Calculated properties

crystal & case & method & remark & result \\
\hline
the gas-phase dissociative ionization e⁻ + C3F8 → i-C3F7⁺ + F + 2 e⁻ & parent molecule: octafluoropropane & B2GP-PLYP-D3(BJ)//ωB97X-D3(BJ) & this method's mean absolute error is over its lab check's limit & 0 K thermochemical threshold energy 14.93 eV \\
aqueous cleavage of the Zn-O bond of Zn(OH)(H2O)2-OZn(OH)(H2O)2 (a cluster model of an oxide of In, Ga, Zn or Sn, such as IGZO or ITO) by NH2OH (by its O) & 3 added explicit waters, c(etchant) = 1 mol/L, via initial addition of the new group to the metal & LC-ωPBE-D3(BJ)/SMD//B3LYP-D4 & this method missed its lab check; the change with temperature is unreliable; the metal has fewer neighbors than in many solids, so may react far more easily than its film; the metal may hold too few waters; ωB97M-V's barriers on metals are below measured ones; forms with a further bridge, which can be much lower, were left out & lg(k/s⁻¹) per bond from Eyring theory at 80 °C and c(etchant) = 1 mol/L 5.7 \\
H$_{3}$O⁺-assisted cleavage of the Si–N bond of Si(NH$_{2}$)$_{2}$F-NH$_{2}$ (a Si3N4 model cluster) by HF in water & associative mechanism, 3 additional explicit waters, preformed etchant complex at 1 mol/L & DLPNO-CCSD(T)/CBS//B3LYP-D4 plus ωB97M-V/SMD solvation & this method missed its lab check; a lower path may exist; ωB97M-V's Si-N barriers are far below those from measured etch rates & Gibbs free energy barrier at 25 °C (largest rise from the reactants or any preceding minimum) 51.4 kJ mol⁻¹; log10(k$_{Eyring}$/s⁻¹) per bond at 25 °C with 1 mol/L pre-associated etchant 3.8 \\
vacant O site near the boundary between non-crystalline Al$_{2}$O$_{3}$ and non-crystalline SiO$_{2}$ & 0.5 Å from interface 2 in a-Al$_{2}$O$_{3}$, coordinated by 3 Al & HSE06 & one site in one model; includes a wider rearrangement of the stack; not converged with the cell's size; a lower structure may be missing; this method missed its lab check & trap energy E$_{T}$ − E$_{V}$ for the +2/0 transition, with respect to the a-Al$_{2}$O$_{3}$ valence band 3.42 eV; (+2/0) charge transition level below the CBM of amorphous Al$_{2}$O$_{3}$ 2.02 eV; trap energy E$_{T}$ − E$_{V}$ for the +2/0 transition, with respect to the a-SiO$_{2}$ valence band 3.90 eV; (+2/0) charge transition level below the CBM of amorphous SiO$_{2}$ 3.57 eV \\